Computed values

At the r²SCAN+rVV10 level, trigonal AgHgNpCl$_{6}$ in P312 shows a m$_{n}$* parallel to the (001) plane of 0.52 m₀ and an electron effective mass m$_{e}$* along the c direction of 0.40 m₀.

At the r²SCAN+U level, trigonal FrGaCr$_{2}$O$_{8}$ in P-3 shows an E$_{f}$ of -1.89 eV/atom.

At the r²SCAN+rVV10 level, Cs3Tl2Br7 in I4/mmm shows a small-sphere absorption in water over the 400–700 nm range of 7.3 μm²/μm³ and a small-sphere absorption in water over the 700–1350 nm range of 15 μm²/μm³.

At the DFT (r2SCAN) level, Sn-119 Moessbauer spectrometry of tetragonal SrMgNi$_{8}$Sn$_{4}$ in I422 shows an isomer shift (IS) at the Sn site relative to CaSnO$_{3}$ or SnO$_{2}$ of 1.49 mm/s, a nuclear quadrupole splitting of Sn of -1.12 mm/s, a principal EFG component V$_{zz}$ at the Sn site of 12.9 ×10²¹ V/m² and an EFG asymmetry parameter η at the Sn site of 0.57.